Computed values

solid Sn(C10H20NO3)(OtBu) (C10H20NO3 has SMILES CC(C)([O-])CN(CC[O-])CC(C)(C)[O-]) (molecular crystal, space group P21/c, 8 formula units per primitive cell) was studied in rev-vdW-DF2 (remark: this method missed its lab check on differences between like compounds; this functional's sublimation energies depend on the pseudopotentials), where its electronic sublimation energy (no vibrational corrections) equals 130.5 kJ/mol, its sublimation enthalpy at 298 K, estimated as the static lattice energy magnitude minus 2RT equals 125.6 kJ/mol, its E$_{coh}$ (relative to isolated molecules at the in-crystal geometry) equals 137.9 kJ/mol and its monomer relaxation energy E(optimized) − E(crystal geometry) equals -7.4 kJ/mol. Within rev-vdW-DF2, solid Cr(C5Me5)(C6H10)(NO) (C6H10 has SMILES C=C(C)C(=C)C) (molecular crystal, space group P21/c, 4 formula units per primitive cell) (remark: this method missed its lab check on differences between like compounds; this functional's sublimation energies depend on the pseudopotentials) is found to have an electronic sublimation energy (no vibrational corrections) of 111.1 kJ/mol, a sublimation enthalpy at 298 K, estimated as the static lattice energy magnitude minus 2RT of 106.2 kJ/mol, an E$_{coh}$ (relative to isolated molecules at the in-crystal geometry) of 114.1 kJ/mol and a monomer relaxation energy E(optimized) − E(crystal geometry) of -3.0 kJ/mol. solid Fe(C8H7F3NOS)2 (C8H7F3NOS has SMILES Cc1nc(C=C([O-])C(F)(F)F)sc1C) (molecular crystal, space group C2/c, 4 formula units per primitive cell) was studied in rev-vdW-DF2 (remark: this method missed its lab check on differences between like compounds; this functional's sublimation energies depend on the pseudopotentials), where its electronic sublimation energy (no vibrational corrections) equals 162.9 kJ/mol, its molar enthalpy of sublimation at T = 298 K equals 157.9 kJ/mol, its E$_{coh}$ (relative to isolated molecules at the in-crystal geometry) equals 168.2 kJ/mol and its monomer relaxation energy E(optimized) − E(crystal geometry) equals -5.2 kJ/mol. Within rev-vdW-DF2, the sublimation 1/2 Ga2(C6H14NO)2(Me)4(s) → GaC8H20NO(g) (C6H14NO has SMILES CC(C)N([O-])C(C)C) (molecular crystal, space group P-1, 1 formula unit per primitive cell, hypothetical packing copied from the Al analogue) (remark: this method missed its lab check on differences between like compounds; this functional's sublimation energies depend on the pseudopotentials) is found to have an electronic sublimation energy (no vibrational corrections) of 134.5 kJ/mol and a molar enthalpy of sublimation at T = 298 K of 127.9 kJ/mol. Within rev-vdW-DF2, solid Ni(C9H21Si2)2 (C9H21Si2 has SMILES C[Si](C)(C)C=C[CH-][Si](C)(C)C) (molecular crystal, space group P-1) (remark: this method missed its lab check on differences between like compounds; this functional's sublimation energies depend on the pseudopotentials) is found to have an electronic sublimation energy (no vibrational corrections) of 127.0 kJ/mol, a molar enthalpy of sublimation at T = 298 K of 123.9 kJ/mol, an E$_{coh}$ (relative to isolated molecules at the in-crystal geometry) of 132.1 kJ/mol and a monomer relaxation energy E(optimized) − E(crystal geometry) of -5.1 kJ/mol. solid C12H37B2N5Si2 (SMILES CN(C)B(N[Si](C)(C)C)N(B(N(C)C)N(C)C)[Si](C)(C)C) (molecular crystal, space group P21/c, 4 formula units per primitive cell) was studied in PBE0-D4//rev-vdW-DF2 (remark: the same calculation in rev-vdW-DF2 missed its lab check on differences between like compounds), where its electronic sublimation energy (no vibrational corrections) equals 97.9 kJ/mol, its molar enthalpy of sublimation at T = 298 K equals 94.1 kJ/mol and its DFT-D4 dispersion term in the electronic sublimation energy equals 118.0 kJ/mol. Within PBE0-D4//rev-vdW-DF2, solid Mn(C17H29)(C13H23) (C17H29 has SMILES CC(C)(C)c1cc(C(C)(C)C)[c-](C(C)(C)C)c1, C13H23 has SMILES C=C(C=C([CH2-])C(C)(C)C)C(C)(C)C) (molecular crystal, space group P21/c, 4 formula units per primitive cell) (remark: the same calculation in rev-vdW-DF2 missed its lab check on differences between like compounds) is found to have an electronic sublimation energy (no vibrational corrections) of 125.6 kJ/mol, a sublimation enthalpy at 298 K, estimated as the static lattice energy magnitude minus 2RT of 120.6 kJ/mol and a DFT-D4 dispersion term in the electronic sublimation energy of 159.4 kJ/mol. Within PBE0-D4//rev-vdW-DF2, solid Pr(diglyme)(hfac)3 (molecular crystal, space group P21/c, 4 formula units per primitive cell, an ordered model of a disordered crystal) (remark: the same calculation in rev-vdW-DF2 missed its lab check on differences between like compounds) is found to have an electronic sublimation energy (no vibrational corrections) of 128.6 kJ/mol, a sublimation enthalpy at 298 K, estimated as the static lattice energy magnitude minus 2RT of 123.6 kJ/mol and a DFT-D4 dispersion term in the electronic sublimation energy of 140.0 kJ/mol. solid Ca(C11H21N2)2 (C11H21N2 has SMILES CC(=CC(C)=NC(C)C)[N-]C(C)C) (molecular crystal, space group C2/c, 6 formula units per primitive cell) was studied in r2SCAN+rVV10//rev-vdW-DF2 (remark: the same calculation in rev-vdW-DF2 missed its lab check on differences between like compounds), where its electronic sublimation energy (no vibrational corrections) equals 153.4 kJ/mol and its sublimation enthalpy at 298 K, estimated as the static lattice energy magnitude minus 2RT equals 148.5 kJ/mol. Within r2SCAN-D4//rev-vdW-DF2, solid Cr(C17H23)2 (C17H23 has SMILES CC(C)(C)c1c[c-](C(C)(C)C)c2ccccc12) (molecular crystal, space group P21/c, 4 formula units per primitive cell) (remark: the same calculation in rev-vdW-DF2 missed its lab check on differences between like compounds) is found to have an electronic sublimation energy (no vibrational corrections) of 139.7 kJ/mol, a sublimation enthalpy at 298 K, estimated as the static lattice energy magnitude minus 2RT of 134.7 kJ/mol and a DFT-D4 dispersion term in the electronic sublimation energy of 104.7 kJ/mol. Within r2SCAN-D4//rev-vdW-DF2, solid Fe(C5Me5)(C4H4N) (C4H4N has SMILES c1cc[n-]c1) (molecular crystal, space group P21/c, 4 formula units per primitive cell, an ordered model of a disordered crystal) (remark: the same calculation in rev-vdW-DF2 missed its lab check on differences between like compounds) is found to have an electronic sublimation energy (no vibrational corrections) of 90.3 kJ/mol, a molar enthalpy of sublimation at T = 298 K of 84.6 kJ/mol and a DFT-D4 dispersion term in the electronic sublimation energy of 59.2 kJ/mol. solid Ir(C8H13O3)3 (C8H13O3 has SMILES CC([O-])=CC(=O)OC(C)(C)C) (molecular crystal, space group P21/c, 4 formula units per primitive cell, hypothetical packing copied from the Fe analogue) was studied in r2SCAN+rVV10//rev-vdW-DF2 (remark: the same calculation in rev-vdW-DF2 missed its lab check on differences between like compounds), where its electronic sublimation energy (no vibrational corrections) equals 167.5 kJ/mol and its sublimation enthalpy at 298 K, estimated as the static lattice energy magnitude minus 2RT equals 162.6 kJ/mol.